Calculated properties

The etch step (*Si)2(*SiBr)SiBr → the surface without it + SiBr2(g) (SiBr2 leaving, with its neighbour's Br; once the site has reacted with 1 Br2) on bare Si(100), with buckled dimers (p(2×2)) (1.18 nm² cell) was studied in RPBE//r2SCAN+rVV10 (remark: not checked against measurements; for the first to leave a perfect terrace; it's only for a move to another site), where its surface reaction energy before product desorption equals 2.34 eV. The reaction MoO2Cl2 → MoO2Cl* + Cl* at a full inhibitor layer of acetylacetone (enol) (bound by Hacac → C5H7O2* + ½ H2; 2.7 per nm²) on clean (111) facet of Cu (1.48 nm² supercell) was studied in rev-vdW-DF2//r2SCAN+rVV10 (remark: not checked against measurements; the inhibitors move aside, over an unknown barrier), where its reaction energy with the products still adsorbed, referenced to the separated reactants equals -1.33 eV. Within HSE06-D3(BJ)//r2SCAN+rVV10, the reaction H* + H* → H2(g) (recombinative desorption) at neighbouring atoms of two dimers in one row (Si-H and Si-H) on otherwise clean Si(001)-2×1, with one C atom in the nearest like top site that isn't bonded to the site (2.36 nm² cell) (remark: not checked against measurements; a bare dimer is flat rather than buckled in some state; a state with two lone dangling bonds may have a lower, spin-polarized form) is found to have a reaction energy to the separated products of 1.90 eV and a ΔE_rxn (adsorbed products, before desorption) of 2.05 eV. Within optB88-vdW//rev-vdW-DF2, the reaction Ir(CH2CHCHCH2)(Cp)* + O* → Ir(CH2CHCHCH2)* + cyclo[CH(O)CHCHCHCH]* on Ir(211) (remark: this method puts whole depositions too far uphill) is found to have an energy of reaction with all species adsorbed separately of -0.97 eV. the reaction CH3CHC(O)CHC* → CH2CHC(O)CHC* + H* on Ru(0001) was studied in RPBE//rev-vdW-DF2 (remark: not checked against measurements), where its energy of reaction with all species adsorbed separately equals -0.25 eV. Within r2SCAN on r2SCAN+rVV10 geometries, the reaction Si-F + HCl → Si-Cl + HF of one molecule with one Si-F bond in FSG (SiOF) with 7 at.% F (modeled as Si36F8O68) (one site selected for low final-state energy, d(Si–F) = 1.58 Å, attacked Si with 1 F and 3 O neighbors, leaving F with 1 Si) (remark: the same calculation in r2SCAN+rVV10 missed its lab check on reaction energies; the glass is a bond-switching model) is found to have an energy of reaction (referenced to the free gas and pristine glass, with the byproduct desorbed to the gas phase, negative when favorable) of 0.56 eV. Cl atom transfer from adsorbed CH3Cl to the Si-terminated Mo3Si(110) surface, leaving CH3* was studied in optB88-vdW//rev-vdW-DF2 (remark: not checked against measurements), where its energy of reaction with all species adsorbed separately equals -1.24 eV. Within rev-vdW-DF2, the reaction cyclo[CH(SiH2)CHCHCHCH]* → (Cp)* + SiH2* on Si-terminated NiSi2(111) (remark: not checked against measurements) is found to have an energy of reaction with all species adsorbed separately of 0.40 eV. the SiH4* + I* -> SiH3* + HI* step on the Si-terminated NbSi2(10-12) slab was studied in RPBE//rev-vdW-DF2 (remark: not checked against measurements), where its energy of reaction with all species adsorbed separately equals 1.13 eV. Within optB88-vdW//rev-vdW-DF2, the reaction CH3CH(CH2)NC(CH3)O* + O* → CH3CH(CH)NC(CH3)O* + OH* on Co(0001) (remark: not checked against measurements) is found to have an energy of reaction with all species adsorbed separately of 0.22 eV. Within rev-vdW-DF2, the reaction TiCp(NH)Cl3* → TiCp(NH)Cl2* + Cl* on N/Ti-terminated TiN(100) (remark: this method puts whole depositions too far uphill) is found to have an energy of reaction with all species adsorbed separately of 0.14 eV. The etch step *OH + *OH → *O + H2O(g) (H2O forming from OH and a neighbouring OH; once the site has reacted with 2 HCl) on clean wurtzite ZnO(10-10) surface (1.34 nm² surface cell) was studied in RPBE//r2SCAN+rVV10 (remark: not checked against measurements; the initial surface may have a lower form), where its reaction energy to the separated products equals 1.72 eV and its surface reaction energy before product desorption equals 0.85 eV. Within rev-vdW-DF2, the reaction Rh(EtCp)(cod)* + O* → Rh(cyclo[CH2CH2CHCHCH2CHCHCH])(EtCp)* + OH* on Rh(211) (cod: 1,5-cyclooctadiene) (remark: this method puts whole depositions too far uphill) is found to have an energy of reaction with all species adsorbed separately of -1.15 eV. Within optB88-vdW//rev-vdW-DF2, hydrogen transfer from adsorbed Ta(NH3)I3 to the N-terminated ε-TaN(10-11) surface to form adsorbed Ta(NH2)I3 (remark: this method puts whole depositions too far uphill) is found to have an energy of reaction with all species adsorbed separately of -1.23 eV. Within optB88-vdW//r2SCAN+rVV10, the reaction Mo(CO)6 → Mo(CO)5* + CO at a full inhibitor layer of iodoethane (bound by EtI + H* → C2H5* + HI; 4.5 per nm²), less one molecule per cell, on a-Al2O3 slab with 7.2 surface OH per nm² (1.11 nm² supercell) (remark: not checked against measurements; one patch of a glass that a learned potential made; the slab has a lower form) is found to have a reaction energy with the products still adsorbed, referenced to the separated reactants of 0.35 eV. Within optB88-vdW//rev-vdW-DF2, AlCl2* → AlCl* + Cl* on Mo(111) (remark: this method puts whole depositions too far uphill) is found to have an energy of reaction with all species adsorbed separately of -0.27 eV. Within r2SCAN+rVV10, the reaction aniline → NHPh* + H* (by N-H scission, opening one of the surface's Si-O bonds) on methylated amorphous SiO2 (a model of SiOCH), with 2.8 Si-CH3 and 1.4 OH per nm² (1.45 nm² cell) (remark: not checked against measurements; one patch of a glass that a learned potential made; the slab may have a lower form) is found to have a reaction energy with the products still adsorbed, referenced to the separated reactants of -0.54 eV. The reaction La-O + HF → La-F + H-O of one molecule with one La-O bond in amorphous La2O3 (mean over 3 typical bonds) was studied in r2SCAN on r2SCAN+rVV10 geometries (remark: the same calculation in r2SCAN+rVV10 missed its lab check on reaction energies; a learned potential made the glass; the search is unsure in glasses with a metal; at some sites the attacked bond doesn't fully break), where its ΔrE relative to the infinitely separated molecule and glass, negative if exoergic equals -1.37 eV. The reaction OH* + BuSH → SBu* + H2O (BuSH = butanethiol) on GaN(0001) with three OH and one H2O per four surface Ga atoms (1.05 nm² supercell) was studied in HSE06-D3(BJ)//r2SCAN+rVV10 (remark: not checked against measurements; other bonds change too; the polar slab has an unscreened field; the slab has a lower form), where its reaction energy with the products still adsorbed, referenced to the separated reactants equals -0.76 eV, its ΔE_rxn (separated reactants → separated products) equals -0.26 eV and its by-product desorption energy equals 0.51 eV. the reaction CH3NH* → CH2NH* + H* on Al/Ir-terminated IrAl(110) was studied in rev-vdW-DF2 (remark: not checked against measurements), where its energy of reaction with all species adsorbed separately equals -0.26 eV. The reaction O-H* + Ru(EtCp)2 → O-Ru(EtCp)* + EtCpH (Ru(EtCp)2 = bis(ethylcyclopentadienyl)ruthenium) at a full inhibitor layer of trimethoxy(propyl)silane (bound by Si(nPr)(OMe)3 + H* → SiC5H13O2* + CH4O; 1.6 per nm²) on a-Ta2O5 slab with 4.7 surface OH per nm² (1.27 nm² supercell) was studied in HSE06-D3(BJ)//r2SCAN+rVV10 (remark: not checked against measurements; one patch of a glass that a learned potential made; the slab has a lower form), where its reaction energy with the products still adsorbed, referenced to the separated reactants equals 0.91 eV. the reaction HI* → H* + I* on Ni/Si-terminated NiSi(010) (axes b < a < c) was studied in RPBE//rev-vdW-DF2 (remark: not checked against measurements), where its energy of reaction with all species adsorbed separately equals -1.49 eV. The reaction Ru(CO)3(tmm·H)* + H2 → Ru(CO)2(tmm·H)(H2)* + CO on β-Si3N4(0001) with 6.0 OH and 6.0 NH per nm², carrying the product of O-H* + Ru(tmm)(CO)3 → O-Ru(CO)3(tmm·H)* (1.50 nm² cell) was studied in HSE06-D3(BJ)//r2SCAN+rVV10 (remark: not checked against measurements; the slab has a lower form), where its reaction energy with the products still adsorbed, referenced to the separated reactants equals 0.52 eV, its ΔE_rxn (separated reactants → separated products) equals 0.69 eV and its by-product desorption energy equals 0.17 eV. Within RPBE//rev-vdW-DF2, the reaction SiClF* → SiF* + Cl* on Si-terminated C49-TiSi2(021) (axes a < c < b) (remark: not checked against measurements) is found to have an energy of reaction with all species adsorbed separately of -0.39 eV. Within r2SCAN+rVV10//rev-vdW-DF2, H atom transfer from adsorbed TiHI3 to the Al-terminated Al3Ti(110) surface, leaving TiI3* (remark: this method puts whole depositions too far uphill) is found to have an energy of reaction with all species adsorbed separately of 0.19 eV. Within optB88-vdW//rev-vdW-DF2, the reaction of adsorbed TiF4 with adsorbed H to give adsorbed TiF3 and adsorbed HF on Al-terminated γ-TiAl(110) (remark: this method puts whole depositions too far uphill) is found to have an energy of reaction with all species adsorbed separately of 2.71 eV. the surface reaction RhI* → Rh* + I* on the Si-terminated MnP-type RhSi(011) surface (axes b < a < c) was studied in rev-vdW-DF2 (remark: this method puts whole depositions too far uphill), where its energy of reaction with all species adsorbed separately equals 0.58 eV. the reaction CH3C(O)CHC(CH2)O* → CH3C(O)CHC(CH)O* + H* on Si-terminated CoSi2(111) was studied in r2SCAN+rVV10//rev-vdW-DF2 (remark: not checked against measurements), where its energy of reaction with all species adsorbed separately equals -0.20 eV. Within optB88-vdW//rev-vdW-DF2, the reaction C2H6* → 2 CH3* on Ni-terminated δ-Ni2Si(100) (axes b < a < c) (remark: not checked against measurements) is found to have an energy of reaction with all species adsorbed separately of 0.30 eV. The reaction PH2* → PH* + H* (decomposition of an adsorbed fragment; the group's H moves to a surface Ge atom that is two bonds from its site, and its P atom bonds to a surface Ge atom that is two bonds from its site) at the two atoms of one dimer (Ge-PH2 and Ge-H) on otherwise clean Ge(001)-2×1 (2.56 nm² cell) was studied in HSE06-D3(BJ)//r2SCAN+rVV10 (remark: not checked against measurements; a bare dimer is flat rather than buckled in some state), where its energy of reaction equals 0.62 eV and its ΔE_rxn, product at the best site found equals 0.02 eV. Within optB88-vdW//rev-vdW-DF2, the reaction Al(N(CH3)2)3* + Ta(CH3)3Cl2* → Al(N(CH3)2)3Cl* + Ta(CH3)3Cl* on Al-terminated Al3Ta(110) (remark: this method puts whole depositions too far uphill; an adsorbed state has a lower form, perhaps behind a barrier) is found to have an energy of reaction with all species adsorbed separately of -1.42 eV. the elementary step Si3H8* → SiH3SiHSiH3* + H* on Si-terminated MoSi2(10-11) (hexagonal phase) was studied in RPBE//rev-vdW-DF2 (remark: not checked against measurements), where its energy of reaction with all species adsorbed separately equals -0.77 eV.